DFT results

Calculations on Pt₁₂Pd₆Rh (No. 148) with r2SCAN yield an absolute value of the spin moment μS at the Rh site (SOC included) of 1.12 μB, an absolute value of the spin moment μS at the Pd site (SOC included) of 0.23 μB, an absolute value of the spin moment μS at the Pt site (SOC included) of 0.23 μB and a net spin magnetic moment including spin–orbit interaction of 5.11 μB per formula unit. With r2SCAN, we obtain for Np₃MnNa₃S₈ (No. 166) an absolute value of the spin moment μS at the Mn site (SOC included) of 4.39 μB, an absolute value of the spin moment μS at the Np site (SOC included) of 3.06 μB and a net spin magnetic moment including spin–orbit interaction of 14.58 μB per formula unit. Calculations on ScEuSb (No. 139) with r2SCAN+rVV10 yield an absolute value of the spin moment μS at the Eu site (SOC included) of 6.93 μB, an absolute value of the spin moment μS at the Sc site (SOC included) of 0.47 μB and a net spin magnetic moment including spin–orbit interaction of 8.05 μB per formula unit. With r2SCAN, we obtain for SnZnRu (No. 139) an absolute value of the spin moment μS at the Ru site (SOC included) of 0.32 μB. Calculations on Ru₂MnTa₃ (No. 65) with r2SCAN yield an absolute value of the spin moment μS at the Mn site (SOC included) of 1.34 μB and a net spin magnetic moment including spin–orbit interaction of 0.85 μB per formula unit. With r2SCAN, we obtain for Pd₄HfMg₅ (No. 123) an absolute value of the spin moment μS at the Hf site (SOC included) of 0.39 μB. Calculations on Mn₈WZr₃ (No. 1) with r2SCAN yield an absolute value of the spin moment μS at the W site (SOC included) of 0.17 μB and a net spin magnetic moment including spin–orbit interaction of 0.51 μB per formula unit. Calculations on PuO₂H₂Br (No. 11) with r2SCAN yield an absolute value of the spin moment μS at the Pu site (SOC included) of 4.32 μB. Calculations on SnMnTlBr₅ (No. 15) with r2SCAN+U+rVV10 yield an absolute value of the spin moment μS at the Mn site (SOC included) of 4.42 μB. With r2SCAN+U, we obtain for TlMnF₃ (thallium manganese trifluoride) (No. 221) an absolute value of the spin moment μS at the Mn site (SOC included) of 4.26 μB. Calculations on Np₂CsO₇ (No. 10) with r2SCAN yield an absolute value of the spin moment μS at the Np site (SOC included) of 0.38 μB. With r2SCAN, we obtain for PuMnRuSi2 (I-4m2) an absolute value of the spin moment μS at the Pu site (SOC included) of 4.56 μB and an absolute value of the spin moment μS at the Mn site (SOC included) of 3.13 μB.